First-principles data

Within PBE+D3(BJ), V3ZrSe6Te2 (Pm) is found to have a formation energy per atom of -0.7 eV atom⁻¹.

Within DFT-PBEsol, SnZn4S5 (I-4m2) (remark: doubtful: it includes the strain energy of another functional's geometry) is found to have a formation energy per atom of -0.7 eV atom⁻¹.

Ta2WN3 (P-62m) was studied in MS2 (remark: doubtful: it includes the strain energy of another functional's geometry), where its formation energy per atom equals -0.9 eV atom⁻¹.

Within PET-OMat-S (machine-learned potential), In2GaAlN4 (Pm) is found to have a formation energy per atom of -0.4 eV atom⁻¹.

TaNbVN3 (P-6m2) (P-6m2 order with 0% unlike pairs) was studied in DFT-PBE, where its formation energy per atom equals -1.1 eV atom⁻¹.

Within DFT-r2SCAN, Ga4As3P (P-43m) is found to have a formation energy per atom of -0.5 eV atom⁻¹.

As measured, TiSO5 (phase not stated) has a formation enthalpy of -1637 kJ/mol (298 K). Within DFT-PBE, TiSO5 (Pnma) is found to have a formation energy per atom of -2.0 eV atom⁻¹.

In experiments on Ni3B (Pnma), the formation enthalpy is -88.9 kJ/mol, or -0.23 eV/atom (orthorhombic, 298 K). Within DFT-r2SCAN, Ni3B (Pnma) is found to have a formation energy per atom of -0.2 eV atom⁻¹.

cubic MnCu3 (No. 221) was studied in MACE-MPA-0 (machine-learned potential) (remark: not the ground state), where its formation energy per atom equals 0.1 eV atom⁻¹.

Within DFT-PBEsol, HfNb3O8 (Immm) (remark: doubtful: it includes the strain energy of another functional's geometry) is found to have a formation energy per atom of -2.8 eV atom⁻¹.

Within MACE-MPA-0+D3(BJ) (machine-learned potential), monoclinic InLiP2O6 (No. 5) is found to have a formation energy per atom of -2.0 eV atom⁻¹.

In experiments on GaS (P63/mmc), the formation enthalpy is -46.4 kcal/mol (298 K, combustion calorimetry). Within PBE+D3(BJ), rhombohedral GaS (No. 166) is found to have a formation energy per atom of -0.7 eV atom⁻¹.

monoclinic MgH2TeO5 (No. 15) was studied in DFT-PBEsol, where its formation energy per atom equals -1.4 eV atom⁻¹.

tetragonal Cs2SnBrI5 (No. 107) was studied in PET-OMAD-S (machine-learned potential), where its formation energy per atom equals -1.1 eV atom⁻¹.

rhombohedral BaHfCCl (No. 160) was studied in revTPSS (remark: doubtful: it includes the strain energy of another functional's geometry), where its formation energy per atom equals -0.9 eV atom⁻¹.

Within BLYP, orthorhombic CoNiB (No. 46) (remark: doubtful) is found to have a formation energy per atom of -0.2 eV atom⁻¹.

Within DFT-r2SCAN, orthorhombic PbSi2C2Sn (No. 44) is found to have a formation energy per atom of 0.3 eV atom⁻¹.

tetragonal HfTi2N3 (No. 139) was studied in DFT-PBE, where its formation energy per atom equals -1.7 eV atom⁻¹.

Within rev-vdW-DF2, orthorhombic NbVN2 (No. 51) (remark: doubtful: it includes the strain energy of another functional's geometry) is found to have a formation energy per atom of -1.3 eV atom⁻¹.

Within DFT-PBE, orthorhombic Al7P3Sb4 (No. 44) is found to have a formation energy per atom of -0.3 eV atom⁻¹.

Within DFT (LDA), hexagonal La5Pb3Br (No. 193) (remark: doubtful: it includes the strain energy of another functional's geometry) is found to have a formation energy per atom of -1.0 eV atom⁻¹.

orthorhombic MnCoNi2 (No. 47) was studied in DFT (LDA) (remark: doubtful: it includes the strain energy of another functional's geometry), where its formation energy per atom equals 0.0 eV atom⁻¹.

monoclinic ordered SnS0.5Se0.5 (No. 14) was studied in revPBE+SOC (remark: doubtful: it includes the strain energy of another functional's geometry), where its formation energy per atom equals -0.3 eV atom⁻¹.

Within PBE+D3, trigonal ordered Cd0.5Hg0.5BeS2 (No. 156) is found to have a formation energy per atom of -0.7 eV atom⁻¹.